Calculated properties

formula  system  method  remark  adsorption energy (negative if bound) [eV]
PH3 adsorbed on silanol-terminated α-cristobalite SiO2(101), 4.9 single (non-geminal) silanols per nm²  molecular adsorption, coverage 0.61 nm⁻²  rev-vdW-DF2//r2SCAN+rVV10  the same calculation in r2SCAN+rVV10 missed its lab check  -0.31